[r2SCAN meta-GGA] InNb2B2 (space group Cmmm, no. 65): density of states within about 0.2 eV of the Fermi energy = 0.609 states/eV per atom, polarization-averaged intraband plasma energy = 5.396 eV, direction-averaged ρλ = 9.166 10⁻¹⁶ Ω m²
[DFT-LDA] Hf2SSe2Te (space group P3m1, no. 156), on the lattice of Ge2SSe2Te: density of states within about 0.2 eV of the Fermi energy = 0.256 states/eV per atom
[AM05] AlZn3Mg2 (space group R-3m, no. 166): density of states within about 0.2 eV of the Fermi energy = 0.320 states/eV per atom
[mTASK] ZnFe (space group Pm-3m, no. 221): density of states within about 0.2 eV of the Fermi energy = 0.440 states/eV per atom, average electron speed at the Fermi level = 6.456 10⁵ m/s, spin polarization around the Fermi energy = -49.47 %, largest local magnetic moment (spin contribution) = 3.038 μB
[vdW-DF] CsCuF5 (space group C2/m), on the lattice of CsAgF5 (remark: doubtful): density of states within about 0.2 eV of the Fermi energy = 1.271 states/eV per atom
[r2SCAN+rVV10] SnInCu (space group P63mc, no. 186), on the lattice of AuInSn: density of states within about 0.2 eV of the Fermi energy = 0.452 states/eV per atom
[WC] Au6PdCd (space group I4/mmm, no. 139) (remark: doubtful): density of states within about 0.2 eV of the Fermi energy = 0.313 states/eV per atom
[MS2] TaSiBi (space group P4/nmm) (remark: doubtful): density of states within about 0.2 eV of the Fermi energy = 0.273 states/eV per atom
[r2SCAN meta-GGA] Zr2TiSi2 (space group P4/mbm, no. 127): density of states within about 0.2 eV of the Fermi energy = 0.919 states/eV per atom
[DFT-LDA] Al3InN2As2 (space group P3m1, no. 156): density of states within about 0.2 eV of the Fermi energy = 0.107 states/eV per atom
[GW (G0W0 from PBE)] rock salt hafnium(IV) carbide (space group Fm-3m, no. 225), +2% biaxial strain in the (111) plane: density of states within about 0.2 eV of the Fermi energy = 0.130 states/eV per atom
[HSE06 hybrid DFT] ZnAg2Sc3 (space group P4/mmm, no. 123), on the lattice of Sc3Cu2Zn: density of states within about 0.2 eV of the Fermi energy = 0.508 states/eV per atom
[DFT (PBEsol)] CoSnSi (space group F-43m): density of states within about 0.2 eV of the Fermi energy = 0.484 states/eV per atom, average electron speed at the Fermi level = 6.186 10⁵ m/s, Hill shear modulus = 41.26 GPa, modulus of elasticity (Hill average) = 112.2 GPa, C11 = 202.6 GPa, C12 = 98.26 GPa
[r2SCAN meta-GGA] GaGe2Sb (space group I-42d, no. 122): density of states within about 0.2 eV of the Fermi energy = 0.010 states/eV per atom
[DFT-LDA] ZnPd3Ag2 (space group P4/mmm, no. 123): density of states within about 0.2 eV of the Fermi energy = 0.311 states/eV per atom
[r2SCAN+rVV10] AuNiTe2 (space group R-3m): density of states within about 0.2 eV of the Fermi energy = 0.583 states/eV per atom, average electron speed at the Fermi level = 7.029 10⁵ m/s
[BLYP] SnTaV2 (space group Cmcm, no. 63), -1.5% biaxial strain in the (001) plane: density of states within about 0.2 eV of the Fermi energy = 0.920 states/eV per atom
[HSE12s] CuSrO2 (space group Cmcm, no. 63), +1.2% shear strain between [010] and [001]: density of states within about 0.2 eV of the Fermi energy = 0.131 states/eV per atom, strain energy per atom = 0.528 meV atom⁻¹, τ_shear = 0.998 GPa
[HSEsol] ZrLaAs (space group P4/nmm, no. 129): density of states within about 0.2 eV of the Fermi energy = 0.658 states/eV per atom
[HSE06 hybrid DFT] WZrN (space group P31m, no. 157), on the lattice of TiWN: density of states within about 0.2 eV of the Fermi energy = 0.224 states/eV per atom
[DFT (PBEsol)] AuMo4C2As (space group P-6m2, no. 187), on the lattice of Ta4AuC2As: density of states within about 0.2 eV of the Fermi energy = 0.669 states/eV per atom
[DFT (PBEsol)] GaPt2Sc3 (space group P4/mmm, no. 123): density of states within about 0.2 eV of the Fermi energy = 0.528 states/eV per atom, Hill shear modulus = 47.75 GPa, modulus of elasticity (Hill average) = 126.8 GPa, C11 = 171.1 GPa, C12 = 119.1 GPa, C13 = 93.92 GPa
[OFR2] Al2Ir3Sc (space group P4/mmm, no. 123): density of states within about 0.2 eV of the Fermi energy = 0.294 states/eV per atom
[DFT (PBEsol)] Al2Pd3 (space group I4/mmm, no. 139): density of states within about 0.2 eV of the Fermi energy = 0.320 states/eV per atom, polarization-averaged intraband plasma energy = 6.986 eV, ħω_p,ab = 7.557 eV, free-carrier plasma energy in the c direction = 5.674 eV, direction-averaged ρλ = 9.365 10⁻¹⁶ Ω m², resistivity–mean free path product in the basal plane = 7.847 10⁻¹⁶ Ω m²